Calculations on Ag₂MnSb₂S₆ (C2/m, no. 12) with r²SCAN (remark: metallic, and in good metals electrons carry most of the heat) yield a Pugh ratio (K/G) of 2.40, a longitudinal wave velocity of 4.19 km/s, a transverse sound velocity of 2.17 km/s, an average elastic wave velocity vm of 2.42 km/s, a Debye temperature θD of 261 K and a glass limit of κ_lat of 0.62 W m⁻¹ K⁻¹. Calculations on LaRhIrGe₂ (I4̄m2, no. 119) with r²SCAN (remark: metallic, and in good metals electrons carry most of the heat) yield a Pugh ratio (K/G) of 1.68, a longitudinal wave velocity of 4.83 km/s, a transverse sound velocity of 2.78 km/s, an average elastic wave velocity vm of 3.09 km/s, a Debye temperature θD of 346 K and a glass limit of κ_lat of 0.82 W m⁻¹ K⁻¹. Calculations on PbSb2O6 (P-31m) with r²SCAN yield a Pugh ratio (K/G) of 2.22, a longitudinal wave velocity of 4.97 km/s, a transverse sound velocity of 2.64 km/s, an average elastic wave velocity vm of 2.95 km/s, a Debye temperature θD of 358 K and a glass limit of κ_lat of 0.95 W m⁻¹ K⁻¹. With r²SCAN, we obtain for Sc₆As₃P₂Se (C2/m, no. 12) (remark: metallic, and in good metals electrons carry most of the heat) a Pugh ratio (K/G) of 1.43, a longitudinal wave velocity of 6.45 km/s, a transverse sound velocity of 3.88 km/s, an average elastic wave velocity vm of 4.29 km/s, a Debye temperature θD of 471 K and a glass limit of κ_lat of 1.1 W m⁻¹ K⁻¹. With r²SCAN, we obtain for La₄RhGa₁₂ (Im3̄m, no. 229) (remark: metallic, and in good metals electrons carry most of the heat) a Pugh ratio (K/G) of 1.49, a longitudinal wave velocity of 4.52 km/s, a transverse sound velocity of 2.69 km/s, an average elastic wave velocity vm of 2.98 km/s, a Debye temperature θD of 324 K and a glass limit of κ_lat of 0.73 W m⁻¹ K⁻¹. With r²SCAN, we obtain for Sr₇Y₆SF₃₀ (R3̄, no. 148) a Pugh ratio (K/G) of 2.00, a longitudinal wave velocity of 5.65 km/s, a transverse sound velocity of 3.10 km/s, an average elastic wave velocity vm of 3.45 km/s, a Debye temperature θD of 432 K and a glass limit of κ_lat of 1.2 W m⁻¹ K⁻¹. With r²SCAN, we obtain for NdY₃S₆ (P2₁/m, no. 11) a Pugh ratio (K/G) of 2.13, a longitudinal wave velocity of 5.41 km/s, a transverse sound velocity of 2.91 km/s, an average elastic wave velocity vm of 3.25 km/s, a Debye temperature θD of 336 K and a glass limit of κ_lat of 0.76 W m⁻¹ K⁻¹. Calculations on Bi₃O₄Cl (C2/c, no. 15) with r²SCAN yield a Pugh ratio (K/G) of 1.79, a longitudinal wave velocity of 2.97 km/s, a transverse sound velocity of 1.68 km/s, an average elastic wave velocity vm of 1.87 km/s, a Debye temperature θD of 208 K and a glass limit of κ_lat of 0.49 W m⁻¹ K⁻¹.